PBE predicts that HfTi₃O₈ (space group Immm) (remark: doubtful) has an electron band mass of 0.94 m_e.